First-principles data

W in place of Al at the Σ = 3 (112) symmetric tilt grain boundary (tilt axis [1-10]) in L1_2 Al3Sc, substitutional at the most open Al site, one solute per 1.64 nm² / r²SCAN (remark: not checked against measurements) / bulk-to-segregation-site energy difference for the solute, substitutional in bulk Al3Sc as reference (negative = exothermic segregation): 0.45 eV